Simulation summary

Crystal; Case; Functional; Remark; Onset of the O K-edge absorption (where the cross-section reaches 0.25 Mb) [eV]; Centroid of the O K-edge absorption (over 528 to 548 eV) [eV]; Peak energy of the O K-edge absorption (1st of 2 peaks) [eV]; Peak energy of the O K-edge absorption (2nd of 2 peaks) [eV]
amorphous InGaZnO4; "O atom (neighbours Ga at 1.85 Å (which has 4 O), Ga at 1.89 Å (4 O), In at 2.15 Å (6 O); 2.51 Å from the defect) at an O vacancy (charge +2; the missing O was bonded to 2 Ga and 1 Zn; nearest metals Zn at 1.6 Å, Ga at 2.3 Å, Ga at 2.3 Å, Ga at 2.6 Å and Ga at 3.2 Å), 1 eV broadening, energy scale calibrated to ZnO's measured peak"; r²SCAN with a full core hole; "such values missed their lab check; a learned potential made the glass"; 532.40; 538.53; 534.3; 539.9